## second intermediate along the pathway by which HF breaks the Al–Sb bond of Al(OH)2(H2O)-SbH2 (a cluster representing AlSb) in water, 3 further explicit waters, etchant at 1 mol/L, a path on which the metal first binds the new group; at this point: with the bond broken and a new group other than water on the metal
ωB97M-V/SMD//B3LYP-D4 results
WBI of the Al–Sb bond to the leaving group: 0.04
partial charge on the central Al from IAO population analysis: 1.65 e
leaving Sb atom charge (IAO): -0.48 e
Wiberg bond index of the newly formed Al–F bond: 0.58

## second intermediate along the pathway by which HCl breaks the Al–Sb bond of Al(OH)2(H2O)-SbH2 (a cluster representing AlSb) in water, 3 further explicit waters, etchant at 1 mol/L, its parts already together, a path on which the metal first binds the new group; at this point: with the bond broken and a new group other than water on the metal
ωB97M-V/SMD//B3LYP-D4 results
WBI of the Al–Sb bond to the leaving group: 0.04
partial charge on the central Al from IAO population analysis: 1.44 e
leaving Sb atom charge (IAO): -0.48 e
Wiberg bond index of the newly formed Al–Cl bond: 0.85